Calculated properties

Q: What does DD-PBE0 on HSE06 geometries give for F on O's site next to Zr on La's site in hexagonal La2O3 in P-3m1 (charge +1, spin 1/2, on the O site with 6 La at a mean 2.73 Å, about C1 symmetry, nucleus: La with 6 O at 2.32 to 2.66 Å and 1 F at 2.76 Å, 4.08 Å from the atom with the most spin) (remark: hardly checked against measurements for such a metal; the isotropic part lacks core polarization)?
A: The isotropic hyperfine constant a_iso of ¹³⁹La is 12.7 MHz and the ¹³⁹La dipolar hyperfine term A_dip (A∥ = A_iso + 2A_dip) is 0.83 MHz.